Calculated properties

scalar-relativistic LDA predicts that a pair of neutral He and Co atoms in vacuum (lowest electronic state found, head-on collision, by centre-of-mass energy) (remark: not checked against measurements) has a closest-approach distance at 1000 eV of 0.2201 Å and a closest-approach distance at 3000 eV of 0.1198 Å.
PBEsol on r2SCAN geometries gives slip by 1/2[1-10] on (111) in AlSb in F-43m (in the shuffle set, under 3% compressive strain along the plane's normal, counting the work against that constant stress) (remark: not checked against measurements) an unstable stacking fault energy γ_usf with relaxation only normal to the slip plane of 789 mJ/m².
B2GP-PLYP-D3(BJ)//ωB97X-D3(BJ) gives the gas-phase reaction e + FeF2(CO)3 → CO⁺ + FeF2(CO)2 + 2e (remark: not checked against measurements) a thermochemical threshold E_th(0 K) of 14.27 eV.
HISS gives the Ge(N) defect in AlN (net spin 2 μB at charge +1 and 1 μB at charge 0) a mass-weighted lattice relaxation ΔQ between the +1 and 0 charge states of 1.66 amu^½ Å and a largest atomic displacement between the +1 and 0 charge states of 0.22 Å.
HSE06+rVV10 on r2SCAN+rVV10 geometries predicts that lone cobalt atom on a free-standing one-layer 1H-MoTe2 membrane with one missing Te atom in the top face (remark: not checked against measurements; assumes that the spin changes freely) has a through-layer migration barrier for an atom landing on the upper face, relative to its landing site of 2.08 eV and an energy barrier for penetration through the sheet from below, measured from the landing site of 0.22 eV.
ωB97M-V//ωB97X-D3(BJ) gives dissociative electron ionisation of an isolated AsH2(NCO) molecule into AsH2⁺, neutral NCO and 2 outgoing electrons (remark: not checked against measurements) a thermochemical threshold E_th(0 K) of 12.45 eV.
HSE06 on r2SCAN geometries gives Si3Ge (P-4m2) with Te on 4.17% of the Si sites (1.5×10²¹ cm⁻³) (ordered alloy, periodic array of neutral dopants, site beside 2 Si and 2 Ge, at the undoped r2SCAN lattice, site symmetry mm2, no spin-orbit coupling) (remark: this method missed its lab check; another form is close in energy, and other methods may prefer it; the sampled k-points may miss some valleys) an optical effective mass for the same electron doping modelled by a uniform neutralising background instead of dopants of 0.422 m_e and a bare plasma energy of the jellium-doped host at the same electron density of 3.14 eV.
LDA predicts that wurtzite Zn0.67Mg0.33O with Y on 12.5% of the cation sites and compensating vacancies on 6.25% of the cation sites (stress-free, one quasi-random Zn23Mg16Y6O48 cell, single domain) (remark: the same calculation in r2SCAN+rVV10 missed its lab check; uncertain, as one strain is very soft) has a d33 of 22.4 pm/V, a d31 of -10.4 pm/V and a d15 of -16.6 pm/V.
RPBE//rev-vdW-DF2 gives the bond-scission step SiCl2N(C(CH3)(NCH(CH3)2))(CH(CH3)2)(ad) → Cl(ad) + SiClN(C(CH3)(NCH(CH3)2))(CH(CH3)2)(ad) on the Si-terminated (111) facet of CoSi2 (remark: not checked against measurements) a reaction energy with each species adsorbed separately of -0.10 eV.
optB88-vdW//rev-vdW-DF2 predicts that PO* → O* + P* on Ru/Si-terminated CsCl-type RuSi(110) (remark: not checked against measurements) has a reaction energy with each species adsorbed separately of 0.03 eV.
r²SCAN gives the Si vacancy on the Hf/Si-terminated (101) surface of CuAl2-type Hf2Si (ideal cut, lowest-energy termination) (remark: not checked against measurements; uses lower magnetic states in which it wasn't relaxed; this ideal face wouldn't be stable in equilibrium) a harmonic TST attempt frequency for the [-1-11] hop of 49 THz and a ν_imag at the saddle point (magnitude), along [-1-11] of 1.9 THz.
r²SCAN predicts that wurtzite GaN with Y on 50% of the cation sites (stress-free, one quasi-random Ga24Y24N48 cell) (remark: the same calculation in r2SCAN+rVV10 missed its lab check) has a high-frequency dielectric constant perpendicular to the c axis of 6.04 and an ε_∞ parallel to c of 6.12.
optB88-vdW//rev-vdW-DF2 gives the reaction CHNH2* → CHNH* + H* on Ru(10-15) (remark: the same calculation in rev-vdW-DF2 missed its lab check) an activation energy from the adsorbed reactant of 0.80 eV.
r²SCAN predicts that migration of the fluorine interstitial in AlOs in Pm-3m (at the highest saddle for diffusion in three dimensions, F next to 2 Al and 3 Os) has a lower local-mode energy ħω_⊥ of fluorine transverse to the path (frozen host) of 48 meV and a higher F vibrational frequency ħω normal to the jump path in a rigid host lattice of 66 meV.
vdW-DF2 predicts that imidazole adsorbed on bare Mo(110) (coverage 0.89 per nm², intact) (remark: the same calculation in r2SCAN+rVV10 missed its lab check) has an adsorption energy (negative if bound) of -1.04 eV.
optB88-vdW//rev-vdW-DF2 predicts that MoO2Br(ads) on Si-terminated MoSi2(112), tetragonal phase (remark: the same calculation in rev-vdW-DF2 missed its lab check on binding energies; the surface itself rearranges) has an adsorption free energy in the harmonic approximation at 200 °C and 10 Pa of -3.34 eV, an adsorption free energy in the harmonic approximation at 300 °C and 10 Pa of -3.04 eV and an adsorption free energy in the harmonic approximation at 400 °C and 10 Pa of -2.74 eV.
ωB97M-V/SMD//B3LYP-D4 predicts that Ge–Si bond cleavage in Ge(SiH3)2F-SiH3 (a cluster model of SiGe) by F⁻ in aqueous solution (3 further explicit waters, etchant at 1 mol/L, an alternative to the lowest path found, associative path) (remark: this method missed its lab check; rough, as a constrained structure stands in for a saddle; ωB97M-V's barriers for Ge and SiGe are far above those from measured etch rates) has a Gibbs free energy barrier at 25 °C (largest rise from the reactants or any preceding minimum) of 148.8 kJ mol⁻¹.
RPBE//rev-vdW-DF2 predicts that an adlayer of CHC on the Si termination of NbSi2(10-12) (1.53 nm² cell) (remark: not checked against measurements) has a mean reaction energy per adsorbate for forming the adlayer from CH4(g) and H2(g), at 0.7 nm⁻² of 2.78 eV, a mean reaction energy per adsorbate for forming the adlayer from CH4(g) and H2(g), at 2.6 nm⁻² of 2.94 eV, a mean reaction energy per adsorbate for forming the adlayer from CH4(g) and H2(g), at 3.3 nm⁻² of 3.02 eV and a mean reaction energy per adsorbate for forming the adlayer from CH4(g) and H2(g), at 3.9 nm⁻² of 3.13 eV.
scalar-relativistic r2SCAN gives a pair of neutral Tc and W atoms in vacuum (lowest electronic state found) an energy of the highest occupied orbital at an internuclear distance of 0.8 Å of -3.58 eV, an energy of the highest occupied orbital at an internuclear distance of 0.9 Å of -3.58 eV, an energy of the highest occupied orbital at an internuclear distance of 1 Å of -3.48 eV, an energy of the highest occupied orbital at an internuclear distance of 1.1 Å of -3.40 eV, an energy of the highest occupied orbital at an internuclear distance of 1.2 Å of -3.45 eV and an energy of the highest occupied orbital at an internuclear distance of 1.3 Å of -3.49 eV.
r2SCAN+rVV10 gives single Ga atom on freestanding pristine monolayer GaS (where it lands) (remark: this method missed its lab check) an atom–sheet distance, measured from the sheet's mid-plane of 4.25 Å.
r2SCAN+rVV10 predicts that a Pca2_1 ZrO2 (001) slab in vacuum (4 cation layers) (polar axis c, bare, faces named by its polarization as cut) (remark: not checked against measurements) has an energy of the parent bulk crystal relative to the bulk monoclinic (P21/c) phase of 34.8 meV per cation.
r2SCAN+rVV10 on rescaled rev-vdW-DF2 geometries predicts that substitutional Ge at a top-layer Ni site of the Ni-terminated δ-Ni2Si(100) surface (axes b < a < c) (remark: the same calculation in rev-vdW-DF2 missed its lab check on pure metals; the clean slab may be magnetic) has an energy to replace one nickel atom with germanium, using solid germanium and ferromagnetic solid nickel as reservoirs of -0.29 eV.
r2SCAN-D4//ωB97X-D3(BJ) predicts that dissociative electron ionisation of an isolated BH(NH2)2 molecule into BH(NH2)⁺, neutral NH2 and 2 outgoing electrons (remark: not checked against measurements) has a thermochemical threshold E_th(0 K) of 12.32 eV.
HSE06-D3//r2SCAN+rVV10 predicts that HCl adsorbate on a fluorinated wurtzite-type ZnO(10-10) slab, 11.9 F atoms/nm² (coverage 0.75 per nm², reacted: split into Cl (on Zn) and H (on O), 1 Cl-H bond opened) (remark: not checked against measurements; the surface is metastable, as it has a lower form; other products may be lower) has an adsorption energy of the reacted state relative to the gas-phase molecule (negative if exothermic) of -1.57 eV.